Computed values

Formula  Symmetry  System  Theory  Computed VBM–CBM gap [eV]  measured
AlBN2  Cm, No. 8  -  PBEsol  2.87  -
Th2Cu  I4/mcm  (101) surface, 6.7 Å film  r2SCAN+D3(BJ)  0.00  bulk Th2Cu (I4/mcm): band gap = 0 eV (a metal, no gap)
Na2TaNbO6 (sodium tantalum niobium oxide)  C2, No. 5  -  HSE06@PBE  5.91  -
Hf2TiS6  C2/m  sheet, 2 layers  PBE+D3(BJ)  0.51  -